With SCAN, we obtain for VSiGe (P3$_2$12) a DOS within ~0.4 eV of E$_F$ of 0.471 states/eV per atom.
Calculations on Mg-site Ag (Ag$_{\mathrm{Mg}}$) in MgRh$_2$Bi$_4$ (R$\bar{3}$m) (substituted fraction x = 1/4) with MS-B86bl yield a DOS within ~0.4 eV of E$_F$ of 0.547 states/eV per atom.
With WC, we obtain for TiNbWAl$_5$ (P4/mmm) a DOS within ~0.4 eV of E$_F$ of 0.585 states/eV per atom.
With PET-OMat-S (machine-learned potential), we obtain for Al$_2$Te$_5$ (I4/m) a ΔH$_f$ of -0.33 eV/atom.
Calculations on Zr$_3$Ti$_3$Ge$_2$Si (P$\bar{6}$2m) with PET-OMat-S (machine-learned potential) yield a G$_{VRH}$ of 68.49 GPa, an isotropic Young's modulus in the Voigt–Reuss–Hill (VRH) scheme of 173.9 GPa, a c$_{11}$ of 209.6 GPa, a c$_{12}$ of 85.12 GPa, a c$_{13}$ of 91.55 GPa and a c$_{33}$ of 177.6 GPa.
With r2SCAN+rVV10, we obtain for the (110) surface of ScTi2Co3 (P4/mmm) (8.4 Å film) (remark: doubtful) a magnetic moment per atom of 0.17 μB per atom.
With MEAM (force field), we obtain for FePd5 (Cmmm) a volume per atom of 14.4 A^3/atom.
With BEEF-vdW, we obtain for Rh-site Cu (Cu$_{\mathrm{Rh}}$) in MgZrRh (Pnma) (substituted fraction x = 1/8) (remark: doubtful: it includes the strain energy of another functional's geometry) a substitution energy E$_{sub}$ of 1.39 eV.
With GGA-PBEsol, we obtain for the (11-20) surface of HfAgZn (P-6m2) (4.5 Å film) a mean nearest-neighbor separation of 2.845 angstrom, a slab thickness between the outermost nuclei of 3.228 angstrom and a minimum atomic pair distance r$_{min}$ of 2.827 angstrom.
With rVV10, we obtain for Nb-site Zr (Zr$_{\mathrm{Nb}}$) (site 2 of 2) in MnNb$_2$S$_4$Se$_2$ (P3m1) (substituted fraction x = 1/8) (remark: not the ground state) a DOS within ~0.4 eV of E$_F$ of 0.596 states/eV per atom, a spin polarisation in the vicinity of the Fermi level of -8.62 %, a total spin magnetic moment of the cell of 14.31 μB and a maximum atom-resolved spin moment of 2.795 μB.
Calculations on a neutral N vacancy (V$_{\mathrm{N}}$) in Y$_4$CNS$_2$ (P$\bar{3}$m1) (32-site supercell) with r²SCAN yield an average outward displacement of the defect's nearest neighbors of 0.091 angstrom and a max. displacement of host atoms of 0.093 angstrom.
Calculations on ordered Zn$_{1.5}$Hg$_{0.5}$V$_2$O$_7$ (C2) with r²SCAN yield an absorption edge at α = 10 μm⁻¹ of 2.863 eV, a reflectance at 589 nm of 18.76 %, an index of refraction at 589 nm of 2.528, a k at 589 nm of 0.000, an index of refraction at 193 nm of 1.877 and a k at 193 nm of 1.400.
Calculations on La-site Gd (Gd$_{\mathrm{La}}$) in BaLaNO (R3m) (substituted fraction x = 1/7) with GGA-PBEsol yield a total spin magnetic moment of the cell of 7 μB and a maximum atom-resolved spin moment of 6.870 μB.
Calculations on Ta$_5$Pt (100) (C2/m) (9.6 Å thick film) with GGA-PBEsol (remark: doubtful: the cells may differ in a second way, such as a distortion that only some of them made, so their differences needn't come from the stated change) yield a work function φ of 4.20 eV.
Calculations on Ca3Au9Sn2 (C2/m) with r2SCAN+SOC yield a DOS within ~0.4 eV of E$_F$ of 0.361 states/eV per atom.
With GGA-PBEsol, we obtain for a neutral H interstitial defect (H$_{\mathrm{i}}$) in InGa$_2$P$_3$ (P3m1) (36-site supercell) (remark: doubtful) a total spin magnetic moment of the cell of 0.264 μB and a maximum atom-resolved spin moment of 0.045 μB.
With HSE, we obtain for Ta$_3$V$_2$CN$_4$ (P$\bar{6}$m2) a DOS within ~0.4 eV of E$_F$ of 0.289 states/eV per atom.
Calculations on Bi$_8$Te$_3$ (R$\bar{3}$m) with HSE yield a calculated highest occupied to lowest unoccupied eigenvalue gap of 0.023 eV.
Calculations on Mg$_3$Zn$_3$S$_5$Se (010) (Cm) (5.9 Å thick film) with HSE yield a conduction band minimum below the vacuum level of 2.92 eV.
With GGA-PBEsol, we obtain for In-site Si (Si$_{\mathrm{In}}$) (4-fold site) in In$_3$O$_4$ (I4$_1$/amd) (substituted fraction x = 1/12) a substitution energy E$_{sub}$ of -0.98 eV.
Calculations on SrCuZnGe$_2$ (100) (P4/nmm) (4.3 Å thick film) with HSE03 (remark: doubtful) yield a DOS within ~0.2 eV of E$_F$ of 0.336 states/eV per atom.
With GGA-PBEsol, we obtain for a slab cut parallel to the (001) plane of VW (~9 Å thick ({110} of the parent cubic lattice), outermost V replaced by Cr) a work function φ of 4.77 eV.
Calculations on neutral antisite As on the Sb sublattice (As$_{\mathrm{Sb}}$) (site 2 of 5) in Ga$_5$Al$_2$As$_2$Sb$_5$ (P1) (28-site supercell) with SCAN yield a calculated highest occupied to lowest unoccupied eigenvalue gap of 0.152 eV.
With GGA-PBEsol, we obtain for ZrTi2Re8Al (P3m1) a DOS within ~0.4 eV of E$_F$ of 0.795 states/eV per atom and a mixing enthalpy with respect to P3m1 Ti$_3$Re$_8$Al and P3m1 Zr$_3$Re$_8$Al of -3.363 meV/atom.